Computed values

N atom at the [1-100]-axis symmetric tilt grain boundary on the (11-22) plane of hcp Ru, one solute atom per 0.95 nm² by r2SCAN (remark: only its sign was checked against measurements; the host has moments that may be an artifact) -> Rice-Wang change in the work of separation per solute atom (negative if embrittling) (solute left where the cleavage finds it) -2.13 eV, change in the work of separation per area (solute left where the cleavage finds it) -0.36 J/m²
N at the Σ13 (320)[001] symmetric tilt grain boundary in fcc Cu, one solute atom per 0.69 nm² by r2SCAN (remark: only its sign was checked against measurements) -> Rice-Wang change in the work of separation per solute atom (negative if embrittling) (solute left where the cleavage finds it) -0.26 eV, change in the work of separation per area (solute left where the cleavage finds it) -0.06 J/m²
Si substituting for Al at the coincidence interface of Al-terminated θ-CuAl2(001) with TiN(001), one solute atom per 0.72 nm², matched at 1:4 surface cells, rotated by 0°, TiN strained by 0.3% and 0.3% by PBEsol (remark: the same calculation in r2SCAN missed its lab check; an idealized interface, with no sites tried inside the TiN) -> Rice-Wang change in the work of separation per solute atom (negative if embrittling) (solute on the TiN fracture surface) 1.05 eV
Ir (fcc) sigma-3 (111)[1-10] symmetric tilt grain boundary containing Cl, one solute atom per 0.77 nm² by r2SCAN (remark: only its sign was checked against measurements) -> Rice-Wang change in the work of separation per solute atom (negative if embrittling) (solute at its most stable site on either fracture surface) -6.08 eV, change in the work of separation per area (solute at its most stable site on either fracture surface) -1.27 J/m²
Ru at the Σ5 symmetric tilt grain boundary on the (310) plane with [001] tilt axis in fcc Rh, one solute atom per 0.91 nm² by PBEsol (remark: only its sign in r2SCAN was checked against measurements) -> Rice-Wang change in the work of separation per solute atom (negative if embrittling) (solute at its most stable site on either fracture surface) 0.00 eV
interstitial boron at the coincidence boundary between NiAl(110) and the Si-terminated (111) surface of 3C-SiC, one solute atom per 1.16 nm², matched at 10:14 surface cells, rotated by 10.9°, SiC strained by 1.4% and -0.6% by PBEsol (remark: the same calculation in r2SCAN missed its lab check; an idealized interface, with no sites tried inside the SiC; a lower, rearranged form isn't counted) -> Rice-Wang change in the work of separation per solute atom (negative if embrittling) (solute on the NiAl fracture surface) 0.68 eV
interstitially dissolved F at the [1-10] symmetric tilt Σ3 (111) grain boundary in CsCl-type RhAl, one solute atom per 0.61 nm² by PBEsol (remark: not checked against measurements; the fracture surfaces are metastable) -> Rice-Wang change in the work of separation per solute atom (negative if embrittling) (solute at its most stable site on either fracture surface) -3.10 eV
Ni substituting for Al at the Σ5 (210)[001] symmetric tilt grain boundary in L12 Al3Sc, one solute atom per 1.12 nm² by RPBE (remark: not checked against measurements) -> Rice-Wang change in the work of separation per solute atom (negative if embrittling) (solute at its most stable site on either fracture surface) 0.98 eV
sulfur at the Σ11 (113)[1-10] symmetric tilt boundary of body-centered cubic Mo, one solute atom per 0.99 nm² by PBEsol (remark: only its sign in r2SCAN was checked against measurements) -> Rice-Wang change in the work of separation per solute atom (negative if embrittling) (solute left where the cleavage finds it) -1.54 eV
W dopant at the coincident-lattice interphase boundary between Ru(0001) and body-centred cubic Ta(110), one solute atom per 0.76 nm², matched at 6:5 surface cells, rotated by 19.5°, Ta strained by 0.2% and -1.8% by r2SCAN (remark: this method missed its lab check; an idealized interface, with no sites tried inside the Ta; the conductor would break within itself first) -> Rice-Wang change in the work of separation per solute atom (negative if embrittling) (solute on the Ru fracture surface) -0.29 eV, change in the work of separation per area (solute on the Ru fracture surface) -0.06 J/m²
N dopant at the coincident-lattice interphase boundary between Rh(111) and body-centred cubic Ta(110), one solute atom per 0.75 nm², matched at 6:5 surface cells, rotated by 19.5°, Ta strained by -0.4% and -2.4% by PBEsol (remark: the same calculation in r2SCAN missed its lab check; an idealized interface, with no sites tried inside the Ta; the conductor would break within itself first) -> Rice-Wang change in the work of separation per solute atom (negative if embrittling) (solute on the Ta fracture surface) -1.17 eV
N (interstitial) at the CSL interface between WSi2(110) (tetragonal) and TaN(0001) (WC prototype, Ta-terminated), one solute atom per 0.71 nm², matched at 4:9 surface cells, rotated by 0.2°, TaN strained by 3.1% and 2.3% by PBEsol (remark: the same calculation in r2SCAN missed its lab check; an idealized interface, with no sites tried inside the TaN; the conductor would break within itself first) -> Rice-Wang change in the work of separation per solute atom (negative if embrittling) (solute on the WSi2 fracture surface) 0.00 eV
interstitial O segregated to the B20 CoSi(001)/TiN(111) interface with Ti termination of the TiN, one solute atom per 1.15 nm², matched at 6:15 surface cells, rotated by 0°, TiN strained by 1.5% and -2.4% by r2SCAN (remark: this method missed its lab check; an idealized interface, with no sites tried inside the TiN; may not be fully relaxed; the host has moments that may be an artifact; the interface was relaxed in a higher electronic state; the conductor would break within itself first) -> Rice-Wang change in the work of separation per solute atom (negative if embrittling) (solute on the CoSi fracture surface) -0.05 eV, change in the work of separation per area (solute on the CoSi fracture surface) -0.01 J/m²
Al segregant at the Ta-terminated Ir(111)/WC-type TaN(0001) coincidence interface, one solute atom per 1.02 nm², matched at 16:13 surface cells, rotated by 13.9°, TaN strained by 2.7% and 2.7% by r2SCAN (remark: this method missed its lab check; an idealized interface, with no sites tried inside the TaN; the host has moments that may be an artifact; the conductor would break within itself first) -> Rice-Wang change in the work of separation per solute atom (negative if embrittling) (solute on the Ir fracture surface) -0.44 eV, change in the work of separation per area (solute on the Ir fracture surface) -0.07 J/m²
O-segregated Ru(0001)/TaN(0001) coincidence interface, with TaN in the WC prototype and N-terminated, one solute atom per 1.01 nm², matched at 16:13 surface cells, rotated by 13.9°, TaN strained by 2.2% and 2.2% by r2SCAN (remark: this method missed its lab check; an idealized interface, with no sites tried inside the TaN; the fracture surfaces are metastable) -> Rice-Wang change in the work of separation per solute atom (negative if embrittling) (solute on the Ru fracture surface) -2.15 eV, change in the work of separation per area (solute on the Ru fracture surface) -0.34 J/m²
H at the Mo(110)/Ti(0001) coincidence interface, one solute atom per 1.05 nm², matched at 15:14 surface cells, rotated by 0.4°, Ti strained by 1.4% and -0.6% by RPBE (remark: the same calculation in r2SCAN missed its lab check; an idealized interface, with no sites tried inside the Ti; the partner has distorted; the host has moments that may be an artifact) -> Rice-Wang change in the work of separation per solute atom (negative if embrittling) (solute on the Mo fracture surface) -0.10 eV
substitutional Co on the Al site at the Σ3 (111)[1-10] symmetric tilt grain boundary of CsCl-type RuAl, one solute atom per 0.62 nm² by RPBE (remark: not checked against measurements; the fracture surfaces are metastable) -> Rice-Wang change in the work of separation per solute atom (negative if embrittling) (solute at its most stable site on either fracture surface) -0.11 eV
S substituting for Ru at the coincidence interface of RuAl(110) with Si-terminated 3C-SiC(111), one solute atom per 1.64 nm², matched at 13:20 surface cells, rotated by 16.1°, SiC strained by 0.8% and -1.3% by RPBE (remark: the same calculation in r2SCAN missed its lab check; an idealized interface, with no sites tried inside the SiC) -> Rice-Wang change in the work of separation per solute atom (negative if embrittling) (solute on the RuAl fracture surface) -1.39 eV
interstitial F at the metastable form of the coincidence interface of Al-terminated θ-CuAl2(001) with N-terminated WC-type TaN(0001), one solute atom per 1.08 nm², matched at 3:15 surface cells, rotated by 15°, TaN strained by 0.1% and -3.7% by PBEsol (remark: the same calculation in r2SCAN missed its lab check; an idealized interface, with no sites tried inside the TaN; the clean interface may be only metastable; a lower structure may exist; the fracture surfaces are metastable; a lower, rearranged form on a fracture surface isn't counted; the conductor would break within itself first) -> Rice-Wang change in the work of separation per solute atom (negative if embrittling) (solute on the CuAl2 fracture surface) -0.60 eV
carbon substituted for silicon at the Σ11 (113)[1-10] symmetrical tilt grain boundary in fluorite-structured CoSi2, one solute atom per 0.94 nm² by PBEsol (remark: not checked against measurements; the fracture surfaces are metastable) -> Rice-Wang change in the work of separation per solute atom (negative if embrittling) (solute left where the cleavage finds it) 0.53 eV
interstitial C at the Si-terminated NiSi2(111)/Ta-terminated WC-type TaN(0001) coincidence interface, one solute atom per 0.88 nm², matched at 7:12 surface cells, rotated by 10.9°, TaN strained by -1% and -1% by PBEsol (remark: the same calculation in r2SCAN missed its lab check; an idealized interface, with no sites tried inside the TaN; the conductor would break within itself first) -> Rice-Wang change in the work of separation per solute atom (negative if embrittling) (solute on the NiSi2 fracture surface) 1.46 eV
substitutional W on the Ir site at the Σ3 (112)[1-10] symmetric tilt grain boundary of CsCl-type IrAl, one solute atom per 0.88 nm² by PBEsol (remark: not checked against measurements) -> Rice-Wang change in the work of separation per solute atom (negative if embrittling) (solute left where the cleavage finds it) 1.00 eV
interstitial C at the metastable form of the coincidence interface of Si-terminated NiSi2(111) with N-terminated TiN(111), one solute atom per 0.88 nm², matched at 7:12 surface cells, rotated by 10.9°, TiN strained by -2.8% and -2.8% by r2SCAN (remark: this method missed its lab check; an idealized interface, with no sites tried inside the TiN; the clean interface may be only metastable; the conductor would break within itself first; the fracture surfaces are metastable) -> Rice-Wang change in the work of separation per solute atom (negative if embrittling) (solute on the TiN fracture surface) -1.01 eV, change in the work of separation per area (solute on the TiN fracture surface) -0.18 J/m²
Ni-substituting Ta at the [001] symmetric tilt Σ5 (310) grain boundary in CsCl-type NiAl, one solute atom per 0.78 nm² by PBEsol (remark: not checked against measurements) -> Rice-Wang change in the work of separation per solute atom (negative if embrittling) (solute at its most stable site on either fracture surface) 0.60 eV
interstitial fluorine at the commensurate Ru(0001)/Al3Sc(111) interface, one solute atom per 0.87 nm², matched at 3:13 surface cells, rotated by 16.1°, Ru strained by 2.7% and 2.7% by r2SCAN (remark: this method missed its lab check; an idealized interface, with no sites tried inside the Ru; the conductor would break within itself first) -> Rice-Wang change in the work of separation per solute atom (negative if embrittling) (solute on the Al3Sc fracture surface) -1.68 eV, change in the work of separation per area (solute on the Al3Sc fracture surface) -0.31 J/m²
P substitutional for Al at the θ-CuAl2 (211) twin boundary, one solute atom per 0.74 nm² by PBEsol (remark: not checked against measurements; a lower, rearranged form isn't counted) -> Rice-Wang change in the work of separation per solute atom (negative if embrittling) (solute at its most stable site on either fracture surface) -0.38 eV
Mn occupying Ru sites at the coincidence-lattice interface of RuAl(110) against N-terminated TiN(111), one solute atom per 1.64 nm², matched at 13:21 surface cells, rotated by 11.3°, TiN strained by 1.7% and -1.2% by PBEsol (remark: the same calculation in r2SCAN missed its lab check; an idealized interface, with no sites tried inside the TiN) -> Rice-Wang change in the work of separation per solute atom (negative if embrittling) (solute on the TiN fracture surface) -0.21 eV
Cl_Si at the (211) twin boundary in C11b WSi2, one solute atom per 0.85 nm² by RPBE (remark: not checked against measurements) -> Rice-Wang change in the work of separation per solute atom (negative if embrittling) (solute left where the cleavage finds it) -2.64 eV
Cu(111)/Si-terminated 3C-SiC(111) coincidence interface containing Sn, one solute atom per 0.72 nm², matched at 13:9 surface cells, rotated by 13.9°, SiC strained by -1.4% and -1.4% by RPBE (remark: the same calculation in r2SCAN missed its lab check; an idealized interface, with no sites tried inside the SiC; the conductor would break within itself first; includes a transfer of charge that parted faces wouldn't have) -> Rice-Wang change in the work of separation per solute atom (negative if embrittling) (solute on the SiC fracture surface) -1.63 eV
Si-for-Al substitution at the coincidence-type interphase boundary between (110)-oriented NiAl and (0001)-oriented Ru, one solute atom per 0.93 nm², matched at 8:15 surface cells, rotated by 30°, Ru strained by -0.2% and -2.2% by RPBE (remark: the same calculation in r2SCAN missed its lab check; an idealized interface, with no sites tried inside the Ru; the conductor would break within itself first) -> Rice-Wang change in the work of separation per solute atom (negative if embrittling) (solute on the Ru fracture surface) 1.17 eV
interstitial F at the (101) twin boundary in NiSi with the MnP structure, one solute atom per 1.01 nm² by RPBE (remark: not checked against measurements; the fracture surfaces are metastable) -> Rice-Wang change in the work of separation per solute atom (negative if embrittling) (solute left where the cleavage finds it) -2.68 eV
oxygen at the coincidence-lattice interface of copper (111) with the titanium-terminated (111) face of TiN, one solute atom per 0.66 nm², matched at 4:3 surface cells, rotated by 30°, TiN strained by -2.4% and -2.4% by PBEsol (remark: the same calculation in r2SCAN missed its lab check; an idealized interface, with no sites tried inside the TiN; the conductor would break within itself first) -> Rice-Wang change in the work of separation per solute atom (negative if embrittling) (solute on the Cu fracture surface) 1.05 eV